Simulation summary

* TaAg [P4/mmm]: PBEsol intrinsic resistivity at 300 K 16.2 uOhm cm
* Cd2Zn3Se3Te2 [R3m]: PBEsol polycrystalline shear modulus in the Voigt-Reuss-Hill approximation 19.72 GPa, Young's modulus E in the Hill approximation 52.52 GPa, C11 80.29 GPa, C12 36.96 GPa, C13 34.64 GPa, C33 95.48 GPa
* HfZrIn [I4mm]: r2SCAN cell volume per atom 22.3 Å3/atom
* Pb3SeTe2 [Immm], +1% biaxial strain in the (001) plane: SevenNet-l3i5 (machine-learned potential) cell volume per atom 34.0 Å3/atom
* CsKTe [R-3m]: r2SCAN (remark: doubtful) harmonic average of the effective mass of holes over crystal directions 4.720 m_e
* NaBHfO4 [I-4]: MACE-MPA-0 (machine-learned potential) polycrystalline shear modulus in the Voigt-Reuss-Hill approximation 20.02 GPa, Young's modulus E in the Hill approximation 53.17 GPa, C11 98.65 GPa, C12 24.03 GPa, C13 32.43 GPa, C33 87.88 GPa
* Rb2CdO2 [Ibam], on the lattice of Rb2ZnO2: r2SCAN (remark: without LO-TO splitting) top zone-centre optical mode 494 cm^-1
* CoIr3Pt8 [C2/m]: HISS DOS within ~0.4 eV of EF 0.407 states/eV per atom, electron spin polarization in an energy window around EF -13.18 %, maximum local spin moment 2.531 Bohr magnetons
* Y2TeSe3 [P-4m2]: r2SCAN DOS within ~0.2 eV of EF 0.155 states/eV per atom
* NbMoCu [P4/nmm]: AM05 DOS within ~0.2 eV of EF 0.824 states/eV per atom
* hexagonal BaBr2 [P-62m], -1.5% uniaxial strain along [1-100]: PBE0 calculated Eg 5.70 eV
* In3Al2P2As3 [R3m]: MACE-MPA-0 (machine-learned potential) bulk modulus B0 66 GPa
* Ta2W3Nb2 [R-3m]: r2SCAN+SOC cell volume per atom 16.9 Å3/atom
* InGaAlAs3 [P63mc]: r2SCAN electron band mass 0.06 m_e
* Hg5Se2Te3 [R3m], +0.75% uniaxial strain along [1-100]: HSE06 cell volume per atom 33.0 Å3/atom
* Ni4AuIn3 [P4/mmm]: PBEsol+DMFT maximum long-time d-shell magnetic moment in the paramagnetic phase 0.058 Bohr magnetons, largest instantaneous d-shell magnetic moment 0.946 Bohr magnetons, mass enhancement factor 1.342